Calculated properties

| formula | space group | functional | result |
|---|---|---|---|
| Ga4SrBaO8 | F-43m | HSE | calculated electronic band gap 3.21 eV |
| GaY2Ge | Amm2 | GGA-PBEsol | N(E) within ~0.2 eV of EF 0.665 states/eV per atom; average Fermi velocity 3.355 10⁵ m/s; polycrystalline shear modulus in the Voigt-Reuss-Hill approximation 57.27 GPa; VRH Young's modulus 139.2 GPa; unscreened plasma energy averaged over polarisation directions 3.280 eV; direction-averaged ρλ 17.62 10⁻¹⁶ Ω m² |